Calculated properties

crystal & space group & method & result \\
\hline
Tl$_{3}$InNp$_{2}$S$_{6}$ & C2/m & r²SCAN+rVV10 & mean Bader atomic volume of thallium 30.0 Å³; mean Bader atomic volume of indium 15.8 Å³; mean Bader atomic volume of neptunium 21.0 Å³; mean Bader atomic volume of sulfur 27.8 Å³ \\
Ba6As3Br2Cl & P-3m1 & r²SCAN+rVV10 & mean Bader atomic volume of barium 30.3 Å³; mean Bader atomic volume of arsenic 47.0 Å³; mean Bader atomic volume of bromine 44.3 Å³; mean Bader atomic volume of chlorine 36.7 Å³ \\
Ba$_{5}$RhAu$_{2}$ & C2/c & r2SCAN & mean Bader atomic volume of barium 35.9 Å³; mean Bader atomic volume of rhodium 39.1 Å³; mean Bader atomic volume of gold 48.1 Å³ \\
Eu$_{3}$Ga$_{2}$P$_{4}$ & C2/c & r2SCAN & mean Bader atomic volume of europium 20.9 Å³; mean Bader atomic volume of gallium 14.9 Å³; mean Bader atomic volume of phosphorus 29.9 Å³ \\
TlCeBr$_{4}$ & C2/c & r²SCAN+U & mean Bader atomic volume of thallium 33.2 Å³; mean Bader atomic volume of cerium 21.8 Å³; mean Bader atomic volume of bromine 41.0 Å³ \\
InMo$_{3}$Te$_{3}$ & P6$_{3}$/m & r²SCAN+rVV10 & mean Bader atomic volume of indium 27.8 Å³; mean Bader atomic volume of molybdenum 15.2 Å³; mean Bader atomic volume of tellurium 34.6 Å³ \\
ZrVCr & Imma & r2SCAN & mean Bader atomic volume of zirconium 16.0 Å³; mean Bader atomic volume of vanadium 15.8 Å³; mean Bader atomic volume of chromium 17.7 Å³ \\
Bi$_{2}$Te & P$\bar{3}$m1 & r²SCAN+rVV10 & mean Bader atomic volume of bismuth 33.2 Å³; mean Bader atomic volume of tellurium 38.7 Å³ \\
Cu2NiBS4 & I-4 & r2SCAN & mean Bader atomic volume of copper 12.8 Å³; mean Bader atomic volume of nickel 12.0 Å³; mean Bader atomic volume of boron 3.8 Å³; mean Bader atomic volume of sulfur 20.7 Å³ \\
SrCaPtAg & F-43m & r2SCAN & mean Bader atomic volume of strontium 18.3 Å³; mean Bader atomic volume of calcium 14.5 Å³; mean Bader atomic volume of platinum 36.0 Å³; mean Bader atomic volume of silver 29.6 Å³ \\
Y$_{5}$Rh$_{3}$ & P4/ncc & r2SCAN & mean Bader atomic volume of yttrium 17.5 Å³; mean Bader atomic volume of rhodium 33.8 Å³ \\
Mg$_{6}$IrZn & I4/mmm & r2SCAN & mean Bader atomic volume of magnesium 12.9 Å³; mean Bader atomic volume of iridium 46.7 Å³; mean Bader atomic volume of zinc 25.9 Å³ \\
Ag$_{2}$Te & P42$_{1}$2 & r²SCAN+rVV10 & mean Bader atomic volume of silver 21.1 Å³; mean Bader atomic volume of tellurium 33.7 Å³ \\
CaLa2Ru6P6 & Immm & r2SCAN & mean Bader atomic volume of calcium 13.6 Å³; mean Bader atomic volume of lanthanum 21.2 Å³; mean Bader atomic volume of ruthenium 16.6 Å³; mean Bader atomic volume of phosphorus 17.6 Å³ \\
Y6Mg5Sb & Cmmm & r2SCAN & mean Bader atomic volume of yttrium 22.6 Å³; mean Bader atomic volume of magnesium 28.9 Å³; mean Bader atomic volume of antimony 44.5 Å³ \\
RbRh$_{5}$S$_{8}$ & C2/m & r2SCAN & mean Bader atomic volume of rubidium 26.8 Å³; mean Bader atomic volume of rhodium 14.1 Å³; mean Bader atomic volume of sulfur 20.9 Å³ \\